At the scalar-relativistic MP2 level, an isolated pair of neutral V and Fe atoms (lowest electronic state found, head-on collision, by centre-of-mass energy) (remark: not checked against measurements) shows a turning-point distance for a collision energy of 100 eV of 0.869 Å, a turning-point distance for a collision energy of 300 eV of 0.687 Å, a turning-point distance for a collision energy of 1000 eV of 0.508 Å and a turning-point distance for a collision energy of 3000 eV of 0.3453 Å.
At the RPBE on rescaled rev-vdW-DF2 geometries level, Pt substituting for one Nb atom at a depth of 0.7 Å in Si-terminated NbSi2(10-12) (remark: the same calculation in rev-vdW-DF2 missed its lab check on pure metals) shows an E_sub (Pt replacing Nb, solid Pt and Nb as references) of -0.05 eV and an E_seg (vs. equivalent site 4.1 Å deep, negative when this site is preferred) of -1.50 eV.
At the PBEsol (partly with r2SCAN force constants) + T-matrix and Boltzmann transport level, F on Si's site in diamond cubic Si (Fd-3m) (neutral, 1 unpaired electron, F relaxed off the site, like an interstitial beside a vacancy, 1e20 defects/cm³) (remark: the same calculation in r2SCAN missed its lab check; leaves out scattering by the defect's spin or reorientation; rough, as its spin state depends on the k-points; rough, as an atom is too loosely held to be harmonic) shows a LTC at 300 K with the defect modelled solely by its mass difference ΔM of 127 W m-1 K-1 and a κ_L (300 K, defect IFC perturbation only) of 36.5 W m-1 K-1.
At the r2SCAN-D4/SMD//B3LYP-D4 level, Ge–O bond cleavage in GeH2(SiH3)-OH (a cluster model of SiGe) by HF together with H3O⁺ in aqueous solution (explicit solvation by 3 extra waters, 1 molar etchant in preassociated form, associative channel) (remark: this method missed its lab check; rough, as its top isn't a saddle) shows a Gibbs free energy barrier at 25 °C (largest rise from the reactants or any preceding minimum) of 34.9 kJ mol⁻¹ and a base-10 logarithm of the per-bond Eyring rate in s⁻¹ at 25 °C and a pre-associated etchant concentration of 1 mol L⁻¹ of 6.7.
At the rev-vdW-DF2 level, the elementary step Mo(cyclo[CCHCHCHCH])(ads) → Mo(ads) + cyclo[CCHCHCHCH](ads) on the Mo(111) surface (remark: this method puts whole depositions too far uphill) shows a reaction energy for separately adsorbed reactants and products of 0.21 eV.
At the RPBE//rev-vdW-DF2 level, the reaction CH3CCHC* → CH2CCHC* + H* on Ni(111) shows a forward activation barrier from the adsorbed reactant of 0.61 eV.
According to scalar-relativistic r2SCAN, an isolated neutral I–Ba atom pair (lowest electronic state found, positive when Ba carries the partial positive charge) has a dipole moment function μ(R) at R = 0.35 Å of -0.47 D, a dipole moment function μ(R) at R = 0.4 Å of 0.65 D, a dipole moment function μ(R) at R = 0.45 Å of 0.92 D, a dipole moment function μ(R) at R = 0.5 Å of -0.11 D, a dipole moment function μ(R) at R = 0.6 Å of 0.80 D and a dipole moment function μ(R) at R = 0.7 Å of -0.18 D.
According to optB88-vdW//rev-vdW-DF2, the bond scission of adsorbed SiCH3 that gives CH3* and Si* on iridium (111) (remark: the same calculation in rev-vdW-DF2 missed its lab check) has a forward activation barrier from the adsorbed reactant of 1.50 eV.
At the transition-state theory on rev-vdW-DF2//r2SCAN+rVV10 (no better than guessing on published processes) level, the initial uptake of tricarbonyl(trimethylenemethane)ruthenium after the inhibitor (dimethylamino)trimethylsilane (100 Pa; a layer with a one-molecule gap in each cell wherever it stays) on a-WO3 (4.1 OH/nm², model of W native oxide) vs. a-SiO2 (4.1 OH/nm²) (p_precursor = 10 Pa) (remark: this method missed its lab check on sticking probabilities; first steps on ideal surfaces, not a film's selectivity; one patch of a glass that a learned potential made; the limits are for a further step that takes 1 s or no time; the reference surface relaxed to a lower form; the slab has a lower form; this approach missed its lab check on selectivity; uptake on SiO2 is rough; uptake on oxidised W is rough) shows a lower limit of the base-10 logarithm of the rate of uptake on oxidised W relative to that on SiO2 at 250 °C of 1.7 and an upper limit of lg(R_W,ox/R_SiO2) at T = 250 °C of 4.2.
According to r2SCAN on PBEsol geometries, Ag on Ru's site at the basal ⟨a⟩ edge dislocation in Ru (P63/mmc) (Burgers vector 1/3⟨11-20⟩, line along ⟨1-100⟩, glide plane (0001), one defect per 9.3 Å of line) (remark: this method missed its lab check in other metals) has a segregation energy to the dislocation, sign chosen so that positive means attraction of 1.67 eV.
At the r²SCAN level, the Σ3 (112)[1-10] symmetric tilt grain boundary in fcc Al shows a minimum Al-Al distance of 2.70 Å.
At the a collision-limit estimate on CCSD(T)//PBE0-D3(BJ) with Lindemann falloff level, the gas-phase reaction Al(N(CH3)2)2(MeCp) → Al(N(CH3)2)2 + MeCp (remark: not checked against measurements) shows a log10 of an upper bound on the rate constant in s⁻¹ at 300 °C, in 100 Pa of N2 of -7.7.
According to r2SCAN+rVV10, one sodium atom on an unsupported 1T-phase PtSe2 monolayer with one selenium vacancy on the upper side (as adsorbed, incident from above) (remark: this method missed its lab check) has a z coordinate relative to the sheet's mid-plane of 2.19 Å.
At the r2SCAN+rVV10//rev-vdW-DF2 level, the reaction SiH2Br2* → SiHBr2* + H* on Si-terminated tetragonal WSi2(112) (remark: not checked against measurements) shows a reaction energy for separately adsorbed reactants and products of -1.45 eV.
According to RPBE on rescaled rev-vdW-DF2 geometries, Mo filling a single Rh vacancy 0.8 Å beneath the MnP-type RhSi(011) surface with Si termination (lattice constants ordered b < a < c) (remark: the same calculation in rev-vdW-DF2 missed its lab check on pure metals) has an E_sub (Mo replacing Rh, solid Mo and Rh as references) of 2.29 eV and an E_seg (vs. equivalent site 3.3 Å deep, negative when this site is preferred) of 0.39 eV.
At the rev-vdW-DF2//r2SCAN+rVV10 level, the etch step *PtCl2 + *Cl → PtCl3(g) (the Pt is an adatom, and takes Cl from the terrace) on Pt(111) with 3.7 Cl per nm² on its terrace (1.07 nm² cell) (remark: not checked against measurements; its electronic state is in doubt) shows an energy barrier of 0.43 eV and a reverse activation barrier relative to the adsorbed products of 0.57 eV.